Calculated properties

Cs3Rb3Zn2O5 in Cm by HSE06 hybrid DFT → theoretical E_gap 3.0 eV